Calculated properties

trigonal SrCa₂(CO₃)₃ in #159; r²SCAN; formation energy per atom: -2.42 eV per atom
cubic W₃Mn₃C in #227; r²SCAN+DMFT at 600 K with a fixed double counting; DMFT magnetic-ion character of the band-edge states (lesser of the two edge values, 0 if there is no gap or a broad band defines it): 0.00 %